Simulation summary

DFT-PBE predicts that HfPtS4 [P2/m] has a calculated Eg of 0.64 eV.